Calculated properties

regular Si-O bond near the interface of HfO2/SiO2 on Si0.75Ge0.25(001) strained to Si, 0.5 Å into the amorphous SiO2 from interface 1, the upper (001) face of Si0.75Ge0.25 against SiO2, total charge 0, reaction: Si-O + H2 → Si-H + H-O by r2SCAN+rVV10 (remark: one path at one site in one model; may include a change elsewhere in the stack; the reactants have a lower arrangement; not checked against measurements) -> initial-state energy, E_IS, with the lone neutral site and H2 in the gas phase as the energy zero 0.00 eV
normal Ga-O bond near the interface of a-HfO2 on a-InGaZnO4, 1.4 Å into the amorphous InGaZnO4 from interface 1, total charge 0, reaction: among the atoms of Ga-O + H2, a step that breaks Ga-H, Ga-H and O-H and forms Ga-H, Ga-H and O-H by HSE06 (remark: one path at one site in one model; not checked against measurements) -> initial-state energy, E_IS, with the lone neutral site and H2 in the gas phase as the energy zero 1.00 eV, ΔE_FS vs. neutral site + H2(g) 0.59 eV
O vacancy near the interface of amorphous Al2O3 on bixbyite In2O3(001), 2.4 Å into the bixbyite In2O3 from interface 1, total charge 0, reaction: the O vacancy + H2 → 2 H on its cations by r2SCAN+rVV10 (remark: one path at one site in one model; not checked against measurements) -> initial-state energy, E_IS, with the lone neutral site and H2 in the gas phase as the energy zero 1.35 eV, energy of the transition state with respect to the neutral site plus free H2 1.75 eV
regular Si-O bond near the interface of nitrided SiO2 on Si(001), 0.9 Å into the amorphous SiO2 from interface 1, total charge 0, reaction: among the atoms of Si-O + H2, a step that breaks H-H and forms Si-H and O-H by RPBE (remark: one path at one site in one model; not checked against measurements) -> initial-state energy, E_IS, with the lone neutral site and H2 in the gas phase as the energy zero 0.16 eV, ΔE_FS vs. neutral site + H2(g) 2.54 eV